Simulation summary

clean TiN(100) vs. a-Al$_{2}$O$_{3}$ with 7.2 OH/nm², initial uptake of MoO2Br2 after the inhibitor aniline (100 Pa; a layer with a one-molecule gap in each cell wherever it stays), precursor partial pressure 10 Pa | transition-state theory on rev-vdW-DF2//r2SCAN+rVV10 (no better than guessing on published processes) (remark: this method missed its lab check on sticking probabilities; first steps on ideal surfaces, not a film's selectivity; one patch of a glass that a learned potential made; the slab has a lower form; this approach missed its lab check on selectivity; uptake on TiN(100) may be too high) | log10(rate on TiN(100) / rate on Al$_{2}$O$_{3}$) at 250 °C: 0.0